Computed values

tetragonal tantalum arsenide in I41md, freestanding (001) thin film (t = 1.17 nm), 8 atomic layers thick, inequivalent surfaces, Ta-terminated top covered by an ordered nitrogen overlayer at 8.4 atoms nm⁻², T = 300 K, current ∥ the less conductive in-plane ⟨100⟩ axis / RPBE on rescaled r²SCAN geometries (remark: not checked against measurements; for the clean film: a lower magnetic state may have been missed) / ballistic conductance normalized to the clean-film value in the same crystallographic direction: 1.22
cubic scandium trialuminide in Pm-3m, freestanding (111) thin film (t = 0.71 nm), slab of 3 atomic layers, ordered F adlayer (3.5 atoms/nm²) on the top surface, 300 K, transport along [10-1] / DFT-r2SCAN (remark: not checked against measurements; for the clean film: very sensitive to the Fermi level) / ballistic conductance normalized to the clean-film value in the same crystallographic direction: 0.958
TiSi2 in Fddd, free-standing 0.87 nm thick (111) film, with a the shortest axis and c the longest, 14 atomic layers, both faces Si-terminated and cut 0.28 Å above the next Si layer, with 4.4 N atoms/nm² adsorbed in an ordered layer on the top face, 300 K, current along [1-10] / PBEsol on rescaled r²SCAN geometries (remark: not checked against measurements; for the clean film: partly reconstructed from the ideal cut) / ballistic conductance normalized to the clean-film value in the same crystallographic direction: 0.918